Calculated properties

[RPBE//rev-vdW-DF2] CH₃CH₂I* → C₂H₅* + I* on Rh(111) with 1.3 hfac ligands per nm² preadsorbed, 1.57 nm² cell, hfac: hexafluoroacetylacetonate (remark: further bonds break past the saddle): activation barrier relative to the adsorbed reactant = 0.29 eV, reverse barrier referenced to the products adsorbed separately = 1.27 eV
[rev-vdW-DF2] reaction Ti(CH3)2Cp2* → Ti(CH3)Cp2* + CH3* on Si-terminated C54-TiSi2(111) precovered with 3.9 N(CH3)2 per nm², supercell area of 1.82 nm² (remark: this method missed its lab check on clean surfaces' barriers; the search may have missed a lower arrangement of the layer): activation barrier relative to the adsorbed reactant = 0.86 eV, transition-state energy referenced to the vapour-phase reactant = 0.31 eV, change in transition-state energy from the clean surface, with both energies relative to the gas = 0.85 eV
[optB88-vdW//rev-vdW-DF2] reaction HCOOH* → CHOH* + O* on Ru(0001) precovered with 1.3 DMBD per nm², 1.59 nm² cell, dmbd: 2,3-dimethylbutadiene (remark: the same calculation in rev-vdW-DF2 missed its lab check on clean surfaces' barriers; an adsorbed state may be short-lived): reverse barrier referenced to the products adsorbed separately = 1.18 eV
[HSE] α-quartz SiO₂ (P3₂21), Hf–S complex (Hf_{Si}–S_{O}), charge +3, spin 1/2, about C1 symmetry, nucleus: S with 1 O at 1.58 Å and 1 Si at 2.34 Å, part of the defect and with the most spin (remark: the sign means little, as η is near 1): C_Q(³³S) = 37.1 MHz, quadrupole asymmetry parameter = 0.99
[PBEsol on rescaled r2SCAN geometries] Cu₂Al₃ (P3̄m1), freestanding 0.86-nm-diameter nanowire oriented along the [0001] direction, 20-atom Al₁₂Cu₈ repeat unit (remark: not checked against measurements): per-atom excess energy E_exc vs. bulk (0 K) = 0.608 eV per atom, surface excess energy based on nominal area at 0 K = 1.44 J/m2
[HSE] alpha-Al₂O₃, Na-for-Al substitution, charge -1, spin 1/2, about C1 symmetry, nucleus: Al with 6 O at 1.78 to 2.03 Å, 1.96 Å from the atom with the most spin (remark: the sign means little, as η is near 1): e²qQ/h of ²⁷Al = 4.42 MHz, quadrupole asymmetry parameter = 0.93
[r2SCAN-D4//rev-vdW-DF2] solid Cr(C9H12O3)(CO)3 (C9H12O3 has SMILES COc1cc(OC)cc(OC)c1), crystal of discrete molecules packed in R3c, 2 f.u. in the primitive cell (remark: the same calculation in rev-vdW-DF2 missed its lab check on differences between like compounds): sublimation energy at 0 K without ZPE = 130.6 kJ/mol, molar enthalpy of sublimation at T = 298 K = 123.8 kJ/mol, D4 dispersion correction to the static sublimation energy = 63.0 kJ/mol
[HSE] MgO (Fm3̄m), Al–Ti complex (Al_{Mg}–Ti_{Mg}), +1 charge state, total spin 1, close to C2v: total spin population on the Al atoms = 0.00 electrons, total spin population on the Mg atoms = 0.06 electrons, total spin population on the O atoms = 0.26 electrons, total spin population on the Ti atoms = 1.67 electrons
[PBE0-D3(BJ)/SMD//B3LYP-D4] H₃O⁺-mediated Si–O bond hydrolysis in Si(OH)₂F–OSi(OH)₃ (SiO₂ cluster model) in aqueous solution, 1 additional explicit water molecule(s), etchant 1 mol/L, associative pathway (remark: this method missed its lab check; with so few waters the separated reactants lie too high, so the etchant seems too reactive): free energy of adduct intermediate IM3 with respect to the isolated reactants at 25 °C = 91.2 kJ/mol, ΔG of the product complex vs. separated reactants (25 °C) = 46.0 kJ/mol
[HSE06 on r2SCAN geometries] amorphous In-Ga-Zn oxide (In:Ga:Zn = 1:1:2), O atom (bonded to 2 Ga and 1 Zn; 2.43 Å from the defect) at interstitial H (charge -1; as H on metal; nearest metals Zn at 1.6 Å, Ga at 1.7 Å, Ga at 3.5 Å, In at 3.5 Å and In at 3.6 Å) (remark: such values missed their lab check; a learned potential made the glass; usually not the lowest form at this charge): ¹⁷O quadrupole coupling constant (C_Q) = 5.68 MHz
[r2SCAN on r2SCAN+rVV10 geometries] amorphous Ta₂O₅ with a surface OH density of 4.7 nm⁻², C atom (in C9H21O3Ti; bonded to 3 H and C; one of 6 alike) of the adsorbed product of the step O-H* + Ti(OiPr)4 → O-Ti(OiPr)3* + iPrOH, surface coverage 0.79 nm⁻² (remark: one small patch, and a learned potential made the glass; the surface is metastable, as it has a lower form; the product may have lower forms): Bader charge on C in the ground state = -0.02 e, Bader charge of C with the core hole (hole charge included) = -1.12 e, Bader electrons gained by the adsorbate upon core-hole creation (overestimates the charge transfer) = 0.10, spread of the C 1s initial-state shifts across like atoms (highest minus lowest) = 0.31 eV
[HSE06 on r2SCAN geometries] amorphous Ga-Zn mixed oxide with a molar Ga-to-Zn ratio of 5:1, Ga atom (bonded to 5 O; 3.78 Å from the defect) at an O vacancy with one H 2.2 Å away (charge -1; as H on metal; the missing O was bonded to 2 Ga and 1 Zn; the metals nearest to the vacant site are Ga at 1.6 Å, Ga at 1.7 Å, Zn at 2.4 Å, Ga at 3.0 Å and Ga at 3.1 Å) (remark: such values missed their lab check; a learned potential made the glass; metals trap two of the electrons): gallium-71 quadrupolar coupling C_Q = 17.1 MHz
[HSE06 ΔSCF] fully strained Al₀.₂₅Ga₀.₇₅As epilayer on GaAs(001), As atom (bonded to 1 H at 1.53 Å, 1 Al at 2.47 Å and 2 Ga at 2.47 Å; bonded to the added H; 4.7 Å into the Al0.25Ga0.75As from the interface) at interstitial H (charge +1; 5.6 Å into the Al0.25Ga0.75As from the interface) in a stack (remark: atoms' shifts narrowly missed their lab check; one small model of the interface; the alloy is an ordered stand-in; includes this model's interface dipole): As 3d XPS peak shift towards higher binding energy from the mean peak position inside defect-free GaAs = 0.93 eV
[vdW-DF2] Zr(NMe2)4 adsorbed on clean Al(111), undissociated, 0.91 molecules/nm² (remark: the same calculation in r2SCAN+rVV10 missed its lab check; may include a relaxation of the slab itself): adsorption energy E_ads (negative = exothermic) = -1.24 eV
[transition-state theory on RPBE with r2SCAN+rVV10's prefactor] Re adatom on Zn(0001) (remark: the same calculation in r2SCAN+rVV10 missed its lab check on barriers; functionals disagree on its spin): hopping rate per path in the easiest direction at 25 °C = 5.2e-06 s⁻¹, hopping rate per path in the easiest direction at 100 °C = 0.021 s⁻¹, hopping rate per path in the easiest direction at 250 °C = 270 s⁻¹, hopping rate per path in the easiest direction at 400 °C = 52000 s⁻¹
[r²SCAN] amorphous 3:1:2 indium-gallium-zinc oxide, O atom (bonded to 2 In and 1 Zn; to 2 In and 2 Zn without the defect; 2.79 Å from the defect) at an O vacancy with one H 4.0 Å away (charge -1; as H on metal; the missing O was bonded to 2 In and 2 Zn; the metals nearest to the vacant site are In at 1.3 Å, In at 1.7 Å, In at 2.8 Å, Zn at 3.8 Å and Ga at 3.8 Å) (remark: not checked against measurements; a learned potential made the glass; metals trap two of the electrons, and in HSE06 such forms are almost never as stable as charge +1; without the cell's charged background, about 0.2 eV higher per unit of positive charge; with the core hole its sign may differ): initial-state O 1s core-level shift (CLS) from the mean O binding energy in the defect-free film = -0.67 eV, O 1s BE shift (initial state only, same atom, defective minus pristine) = -0.55 eV
[r2SCAN+rVV10 on r2SCAN geometries] an extra Co atom in hydrogenated amorphous silicon carbonitride (SiCN:H) with 21% H, mean over cells' lowest sites (remark: not checked against measurements; the glass is a bond-switching model; the guest binds to a flaw of the glass in some cells; inside a band): (3+/2+) thermodynamic transition level above the valence band edge = -0.48 eV
[r²SCAN] beta-Si₃N₄, Ge–Si complex (Ge_{Si}–Si_{N}), charge +2, Cs symmetry, local vibrational mode: the highest of 3, mainly a stretch of N-Si (remark: may lie within the host's longitudinal optical band): harm. freq. = 1139 1/cm, harmonic vibrational frequency with silicon-30 substituted for the defect's silicon-28 atom = 1134 1/cm
[r2SCAN+rVV10] a 3-atom Mo cluster on bare hexagonal La2O3(0001), unreacted with the surface (remark: this method missed its lab check): energy of the heaped or upright form relative to the flat-lying form = 1.74 eV
[transition-state theory on HSE06-D3(BJ)//r2SCAN+rVV10] bixbyite In₂O₃(111) ALD starting surface with 3.4 bridging hydroxyls (OH) per nm², reaction O-H* + O-InMe(dmp)* → (O)2In(dmp)* + CH4 (later ligand exchange; following O-H* + InMe2(dmp) → O-InMe(dmp)* + CH4; the grafted In is bonded to one O and one OH of the surface; dmp = 3-dimethylaminopropyl), 1.78 nm² supercell (remark: r2SCAN+rVV10 missed its lab check on barriers; a lower path may exist; may be largely strain): lg(k/s⁻¹) at 100 °C = -12.4, lg(k/s⁻¹) at 200 °C = -6.9, lg(k/s⁻¹) at 300 °C = -3.3, lg(k/s⁻¹) at 400 °C = -0.8
[RPBE on rescaled rev-vdW-DF2 geometries] H penetration into Mo(100), weakest-bound of 8 H adatoms per supercell (10.1 atoms/nm²), from its preferred subsurface site in the top 2.15 Å to its preferred site 2.15 to 4.3 Å below the surface, others still adsorbed (remark: not checked against measurements): overall energy barrier without zero-point correction = 0.40 eV
[r²SCAN] amorphous In-Ga oxide (In:Ga = 1:1), In atom (neighbours O at 2.14, 2.14, 2.15, 2.15 and 2.19 Å; nearest metal Ga at 3.02 Å; 7.16 Å from the defect) at an O vacancy holding one H (charge 0; as H on metal; the missing O was bonded to 1 In and 2 Ga; nearest metals Ga at 1.8 Å, In at 2.1 Å, Ga at 2.8 Å, In at 3.5 Å and Ga at 3.7 Å) (remark: not checked against measurements; a learned potential made the glass; it may ionize in a larger cell; this method's Ga and In couplings were 30 to 70% too small in two measured radicals; the isotropic part lacks core polarization; this form is never the stable one in HSE06): Fermi contact term for ¹¹⁵In = 109 MHz, ¹¹⁵In HFCC (smallest-magnitude principal component) = 107 MHz, ¹¹⁵In hyperfine coupling tensor principal component (intermediate in magnitude) = 107 MHz, ¹¹⁵In hyperfine interaction along the principal axis of strongest coupling = 112 MHz
[r2SCAN on HSE06 geometries] monoclinic ZrO₂, Ge–Ge complex (Ge_{Zr}–Ge_{Zr}), charge +1, spin 1/2, about Ci symmetry, nucleus: O with 3 Zr at 2.09 to 2.19 Å, 2.5 Å from the atom with the most spin, mean of 2 alike: ¹⁷O quadrupolar coupling constant C_Q = -1.31 MHz, net spin within the atom's Voronoi cell = 0.018 electrons
[r2SCAN ΔSCF on r2SCAN+rVV10 geometries] bare Pd(111), surface Pd atom (bonded to 9 Pd, and to Cl of the adsorbate; level with the adsorbate-free surface's top heavy atom; one of 6 alike) beside reacted Si2Cl6 (split into Cl3Si (on Pd), 2 × Cl (on Pd) and ClSi (on Pd)), coverage 0.95 per nm² (remark: its lab check passed, but had no case like this; other products may be lower): Pd 3d5/2 BE (vs. E_F, one-point calibration to experiment) = 335.00 eV, ΔBE(Pd 3d5/2) vs. the substrate peak = -0.09 eV, initial-state contribution to the Pd 3d5/2 core-level shift relative to the substrate peak = -0.21 eV, final-state contribution to the Pd 3d5/2 core-level shift relative to the substrate peak = 0.12 eV
[r²SCAN] Mn diffusion along the Cu(111)/Mo(110) coincidence interface, commensurate 10:8 supercell, rotated 5.3°, with Mo strained 0.3%/-1.7% (remark: this method missed its lab check; an idealized interface): solute segregation energy from the preferred site in bulk copper (negative for binding) = -0.14 eV
[HSE06 on r2SCAN geometries] amorphous In-Zn oxide (In:Zn = 2:1), In atom (with a share of the trapped electrons; neighbours O at 2.07, 2.16, 2.26, 2.37 and 2.39 Å; nearest metal In at 2.94 Å; 6.71 Å from the defect) at an O vacancy holding one H (charge -1; as H on metal; the missing O was bonded to 3 In and 1 Zn; nearest metals In at 1.8 Å, In at 2.3 Å, Zn at 2.7 Å, In at 3.7 Å and In at 3.8 Å) (remark: such values missed their lab check, which had only other elements; a learned potential made the glass; it may ionize in a larger cell; metals trap two of the electrons, and in HSE06 such forms are almost never as stable as charge +1): QCC C_Q for In-115 = 251 MHz, η (EFG) = 0.56
[RPBE//r2SCAN+rVV10] OH-terminated anatase TiO₂(001) with 4.7 terminal OH groups per nm², reaction O-H* + SiH2Cl2 → O-SiH2Cl* + HCl (first ligand exchange), 1.28 nm² supercell (remark: not checked against measurements): reaction energy from separated reactants to separated products, best site found = 0.05 eV
[r²SCAN] MoSi2 (I4/mmm), interstitial B (remark: not checked against measurements; may not be converged with the cell's size): E_f − E_f,min for B sites, Si-rich limit bounded by zero native defect formation energy = 0.61 eV
[LAK on r2SCAN geometries] amorphous 3:1:1 indium-gallium-zinc oxide, O atom (bonded to 2 In and 2 Zn at 1.88 to 2.22 Å), pristine structure from quench run 7 (remark: such values missed their lab check; a learned potential made the glass; the sign means little, as η is near 1): ¹⁷O quadrupole coupling constant (C_Q) = 2.75 MHz
[LAK on r2SCAN geometries] amorphous In-Ga-Zn oxide (In:Ga:Zn = 4:1:1), O atom (bonded to 3 In at 2.05 to 2.22 Å), defect-free, quenched sample 7 (remark: such values missed their lab check; a learned potential made the glass): ¹⁷O quadrupole coupling constant (C_Q) = 5.30 MHz
[PBEsol on r2SCAN+rVV10 geometries] substitutional Y on the Ti site at the (101)-oriented head-to-tail 90° domain wall of tetragonal PbTiO₃, q = -1, defect at (x, y, z) = (0.5, 0.5, 0.5) in the nonpolar parent cell, 1 defect/89 Å² of DW (remark: not checked against measurements; the periodic cell distorts the wall's potential step; uncorrected for its images' field, which can attract the wall): binding energy of the defect to the domain wall, positive for attraction = 0.116 eV, magnitude of the energy change of the defect from one domain to the other = 0.001 eV
[ωB97M-V//ωB97X-D3(BJ)] gaseous WI6, name: tungsten hexaiodide (remark: not checked against measurements; unsure, as CCSD(T) disagrees; the neutral has a lower form): electron affinity (adiabatic) = 4.68 eV